Simulation summary

We ran DFT-PBE on H2N–Si(O)–Si(NH)–OH dimers at +0.5% strain and found that its ΔE(strain + steric) is 1.81 eV per dimer and its ionization energy is 4.04 eV. When H3CO–Si–Si(NH)–H dimers is calculated with DFT-PBE, the ΔE(strain + steric) is 1.29 eV per dimer. We ran DFT-PBE on the Br–Si–NH–Si–H surface dimer and found that its ΔE(strain + steric) is 0.18 eV per dimer and its ionization energy is 4.64 eV. We ran DFT-PBE on a surface of HO–Si–CH2–Si–PH2 dimer units and found that its ΔE(strain + steric) is 0.58 eV per dimer. We ran DFT-PBE on H3C–Si(NH)–CH2–Si–OCH3 dimers at +1.5% strain and found that its ΔE(strain + steric) is 1.70 eV per dimer and its ionization energy is 3.25 eV. We ran DFT-PBE on the +0.72%-strained surface with H3C–Si(O)–Si–NH2 dimers and found that its ΔE(strain + steric) is 1.06 eV per dimer and its ionization energy is 3.98 eV. We ran DFT-PBE on F–Si–Si–Cl dimers and found that its ΔE(strain + steric) is 0.22 eV per dimer and its ionization energy is 5.97 eV. We ran DFT-PBE on the +1.5%-strained H3CO–Si(O)(O)–Si(NH)(O)–NH2 dimer configuration and found that its ΔE(strain + steric) is 1.50 eV per dimer and its ionization energy is 3.10 eV. When the Cl–Si–CH2–Si–Br dimer under +1% strain is calculated with DFT-PBE, the ΔE(strain + steric) is 1.07 eV per dimer and the ionization energy is 5.42 eV. When H3CO–Si–Si–F dimers at +1% strain is calculated with DFT-PBE, the ΔE(strain + steric) is 0.23 eV per dimer and the ionization energy is 4.93 eV. When the F–Si(O)(O)–O–Si–Br dimer under a strain of +0.5% is calculated with DFT-PBE, the ΔE(strain + steric) is 0.48 eV per dimer. When the +0.5%-strained surface with H-Si-S-Si-OH dimer units is calculated with DFT-PBE, the ΔE(strain + steric) is 0.05 eV per dimer and the ionization energy is 4.75 eV. When the H3CO-Si(O)(O)-O-Si-OH dimer configuration is calculated with DFT-PBE, the ΔE(strain + steric) is -0.05 eV per dimer and the ionization energy is 4.23 eV. We ran DFT-PBE on the H–Si–Si(O)–OH surface dimer under +0.5% strain and found that its ΔE(strain + steric) is 0.73 eV per dimer and its ionization energy is 5.11 eV. We ran DFT-PBE on the HO–Si(μ-NH)Si–CN dimer structure strained by −1% and found that its ΔE(strain + steric) is 0.15 eV per dimer and its ionization energy is 5.96 eV. When the +0.5%-strained HO–Si(CH2)–O–Si–H dimer structure is calculated with DFT-PBE, the ΔE(strain + steric) is 1.05 eV per dimer and the ionization energy is 4.00 eV.